Crystal & Space group & Functional & Result \\
\hline
K4ZnP2 & R-3m & r²SCAN with spin–orbit coupling & valence spin splitting 0.00 meV; valence spin splitting coefficient α 0.00 eV Å; conduction spin splitting 0.00 meV; conduction spin splitting coefficient α 0.00 eV Å \\
C14H32CaN10O16 & P-1 & r²SCAN+rVV10 & electron mass (along b) 2.7 m_e \\